First-principles data

When La₂MnIr₃Ge₄ [P4̄m2] is calculated with r2SCAN, the volume is 19.0 Å³ per atom.
We ran r2SCAN on Y₃InO₆ [R3̄] and found that its nearest neighbours (In–O) is 2.16 Å and its nearest neighbours (Y–O) is 2.22 Å.
When TbNi3Ga2 [P6/mmm] is calculated with r2SCAN, the shear modulus is 65.0 GPa, the Young's modulus is 169 GPa, the Poisson ratio is 0.30, the density is 8.95 g/cm³, the hydrostatic bulk modulus is 139 GPa and the universal anisotropy index is 0.03.
We ran r2SCAN on Ni₅SnB [P4/mmm] and found that its electrons per atom (filled shells, B 2p) is 2.9 and its band centre from the Fermi level (filled shells, B 2p) is -3.98 eV.